Computed values

YInSc2Al2N6 in Cm by PET-OMat-S (machine-learned potential) → volume 11 Å³ per atom
GaAl$_3$Sb$_3$As in Pmm2, (100) plane strained biaxially by -0.75% by PBEsol → volume 27 Å³ per atom
In3Al2GaSb6 in P31m, -0.75% biaxial strain in the (0001) plane by LDA → volume 31 Å³ per atom
rocksalt calcium selenide by LDA → volume 24 Å³ per atom